crystal  space group  case  method  remark  result
bixbyite In$_{2}$O$_{3}$  #206  N-N pair (N$_\text{O}$–N$_\text{O}$), charge +1, spin 1/2, about C2 symmetry, nucleus: O with 4 In at 2.12 to 2.27 Å, 3.28 Å from the atom with the most spin, mean of 2 alike  DFT-HSE06  -  ¹⁷O isotropic hyperfine coupling constant -9.79 MHz; anisotropic ¹⁷O hyperfine coupling constant b (A∥ = a + 2b) -2.71 MHz; quadrupolar coupling constant χ of oxygen-17 -1.59 MHz; EFG asymmetry parameter η 0.26; site spin magnetisation (Voronoi-cell integration) 0.015 electrons; net s-electron spin within the atom's projector augmented-wave sphere 0.001 electrons
alpha-Al2O3  R-3c  Ge on Al's site next to a vacancy of O, charge 0, spin 1/2, about C1 symmetry, nucleus: O with 3 Al at 1.82 to 1.93 Å and 1 Ge at 2.05 Å, 2.05 Å from the atom with the most spin  DFT-HSE06  -  ¹⁷O isotropic hyperfine coupling constant -91.5 MHz; anisotropic ¹⁷O hyperfine coupling constant b (A∥ = a + 2b) -12.1 MHz; quadrupolar coupling constant χ of oxygen-17 2.05 MHz; EFG asymmetry parameter η 0.29; site spin magnetisation (Voronoi-cell integration) 0.075 electrons; net s-electron spin within the atom's projector augmented-wave sphere 0.010 electrons
monoclinic HfO2  P21/c  Co on Hf's site, charge +2, spin 3/2, about C1 symmetry, nucleus: O with 3 Hf at 2.06 to 2.12 Å, 5.2 Å from the atom with the most spin  r2SCAN on HSE06 geometries  a lower, rearranged state exists; the ground state is unsure; in a test radical the isotropic part was over 25% off the all-electron value  ¹⁷O isotropic hyperfine coupling constant -6.01 MHz; anisotropic ¹⁷O hyperfine coupling constant b (A∥ = a + 2b) -5.84 MHz
GaInO$_{4}$Zn  #10  Ag-on-Ga substitution, Ga and Zn ordered in rows, charge -1, spin 1/2, about Cs symmetry, nucleus: O with 1 Ag at 2.09 Å and 3 In at 2.16 to 2.19 Å, 2.09 Å from the atom with the most spin  DD-PBE0 on HSE06 geometries  -  ¹⁷O isotropic hyperfine coupling constant -53.4 MHz; anisotropic ¹⁷O hyperfine coupling constant b (A∥ = a + 2b) -19.8 MHz; quadrupolar coupling constant χ of oxygen-17 -2.03 MHz; site spin magnetisation (Voronoi-cell integration) 0.118 electrons